Calculated properties

crystal & symmetry & case & method & remark & result \\
\hline
ilmenite SnCdO$_{3}$ & - & Be-for-Sn substitution (Be$_{\mathrm{Sn}}$), 1 in 8 & r²SCAN & - & length of lattice vector a 5.414 Å; c 15.18 Å; mean distance between the dopant and its 6 nearest neighbours 2.314 Å; ΔV$_{atom}$/V$_{atom}$ -1.177 % \\
Y$_{2}$Mg$_{6}$Ca & P6/mmm, hexagonal & - & HSE06 & doubtful: it includes the strain energy of another functional's geometry & formation enthalpy -0.1 eV/atom \\
LiBaSb & P63/mmc & neutral Sb vacancy, 24-atom cell, from the pure elements & GAM & doubtful & defect formation enthalpy ΔH$_{f}$ 2.7 eV \\
Rb2PoBr6 & Fm-3m & Te substituting for Po, 1 in 4 & r²SCAN & - & substitution energy E$_{sub}$ 0.7 eV \\
NbIr8 & I4/mmm & (110) surface, 11.6 Å film & r²SCAN & - & calculated energy gap 0.0 eV \\
RbNaPtC6N6 & P312 & - & SevenNet-l3i5+D3(BJ) (machine-learned potential) & - & S-wave velocity of the polycrystalline material 1.536 km/s; elastic Debye temperature θ$_{D}$ 189.6 K \\
double perovskite Sr2AlTaO6 & Fm-3m & Sc substituting for Ta, 1 in 4 & r²SCAN & doubtful & total spin moment m$_{s}$ of the cell 1.998 μB \\
UNCl (100) & P4/nmm, tetragonal & 7.6 Å film & PBEsol+SOC & - & largest local magnetic moment (spin contribution) 1.660 μB; maximum absolute local orbital moment 2.606 μB \\
PtV2S6 & C2/m & - & rVV10 & - & lowest zone-center optical phonon frequency (negative if imaginary) 76.07 cm⁻¹ \\
In$_{2}$Ag$_{2}$Au$_{3}$ (001) & C2/m, monoclinic & 13.2 Å film & SOGGA & - & vacuum work function 4.0 eV \\
VMgO$_{3}$ & Cmcm, orthorhombic & Ni-for-Mg substitution (Ni$_{\mathrm{Mg}}$), 1 in 6 & r²SCAN+rVV10 & - & substitution energy E$_{sub}$ 4.2 eV \\
In$_{5}$Ti$_{4}$Sc & P4/mmm, tetragonal & - & optPBE-vdW & doubtful: it includes the strain energy of another functional's geometry & formation enthalpy -0.2 eV/atom \\
TaZrHfS$_{6}$ & - & Br-for-S substitution (Br$_{\mathrm{S}}$) (next to 1 Hf and 2 Zr) in a sheet, 1 in 18 & BEEF-vdW & doubtful: the cells may differ in a second way, such as a distortion that only some of them made, so their differences needn't come from the stated change & vacuum work function 5.4 eV \\
CdLiPSe$_{4}$ & I-4, tetragonal & Pb-for-Li substitution (Pb$_{\mathrm{Li}}$), 1 in 5 & r²SCAN+rVV10+SOC & doubtful: it includes the strain energy of another functional's geometry & substitution energy E$_{sub}$ 3.3 eV \\
Ir$_{5}$Fe (010) & Cm, monoclinic & 8.1 Å film & r²SCAN & - & net magnetization 0.6 μ_B/atom \\
Bi$_{2}$TiZr$_{6}$ & P-62m, hexagonal & - & PET-OMAD-S (machine-learned potential) & - & single-crystal elastic constant C44 55.76 GPa; Poisson's ratio ν$_{H}$ in the Hill approximation 0.322 \\